{"compound": "AlCpCl2 adsorbed on Al/Rh-terminated RhAl(110)", "method": "rev-vdW-DF2", "Al-C bond length within the adsorbate [Å]": 2.16, "longest Al-Cl bond length within the adsorbate [Å]": 2.26}
{"compound": "amorphous InGaZnO_x (In/Ga/Zn molar ratio 5/1/3)", "system": "O atom (bonded to 2 In, 1 Ga and 1 Zn; 3.65 Å from the defect) at an O vacancy (charge 0; the missing O was bonded to 2 In, 1 Ga and 1 Zn; nearest metals In at 1.6 Å, In at 2.0 Å, Zn at 2.5 Å, Ga at 2.8 Å and Zn at 3.6 Å)", "method": "HSE06 on r2SCAN geometries", "remark": "such values missed their lab check; a learned potential made the glass", "quadrupole coupling C_Q of ¹⁷O [MHz]": 3.29}